{"formula": "TiGaB", "sg": "P-6m2", "case": "+1% biaxial strain in the (0001) plane, other dimensions held", "xc": "LDA", "remark": "without LO-TO splitting", "top zone-centre optical mode [cm^-1]": 623}
{"formula": "BaSrPBr", "sg": "R3m", "xc": "LAK", "V/N [Å³ per atom]": 35.3}
{"formula": "KCdIrH6", "sg": "F-43m", "xc": "revTPSS", "remark": "doubtful", "average electron effective mass [m_e]": 1.21}
{"formula": "Hf2N2S", "sg": "I4/mmm", "xc": "r2SCAN", "formation energy from the elements [eV/atom]": -1.82}